Simulation summary

Crystal	Symmetry	Case	Theory	Result
tetragonal LaRuC2	P41	-	r²SCAN	density of states N(E) averaged over approximately EF ± 0.4 eV 0.500 states/eV per atom
NiPdAuZn3	I4/mmm	+1.5% biaxial strain in the (110) plane, other dimensions held	r²SCAN	density of states N(E) averaged over approximately EF ± 0.4 eV 0.316 states/eV per atom; ΔE vs. the undeformed cell 5.926 meV atom⁻¹; average in-plane stress (tensile positive) 4.506 GPa
trigonal ordered HfS0.5Se1.25Te0.25	P3m1	-	MS1	density of states N(E) averaged over approximately EF ± 0.4 eV 0.172 states/eV per atom
BiS	C2/m	at 3 GPa	PBEsol+D3(BJ)	density of states N(E) averaged over approximately EF ± 0.4 eV 0.367 states/eV per atom
trigonal ordered Ta0.5Nb0.5WCo4	P3m1	-	r²SCAN	density of states N(E) averaged over approximately EF ± 0.4 eV 1.394 states/eV per atom; shear modulus (VRH average) 133.2 GPa; aggregate Young's modulus Y (VRH) 346.3 GPa; C11 505.1 GPa; C12 192.5 GPa; C13 175.2 GPa
LiSmS2	P4/mmm	-	PBEsol	density of states N(E) averaged over approximately EF ± 0.4 eV 1.980 states/eV per atom; spin polarization P close to the Fermi level 98.02 %; maximum atom-resolved spin moment 5.204 μB; energy relative to the R-3m ordering 59.26 meV atom⁻¹
Ni3Se4	Fd-3m	+1.5% biaxial strain in the (001) plane	LDA	density of states N(E) averaged over approximately EF ± 0.4 eV 0.667 states/eV per atom
tetragonal Nb3As2	P4/m	-	BEEF-vdW	density of states N(E) averaged over approximately EF ± 0.4 eV 0.601 states/eV per atom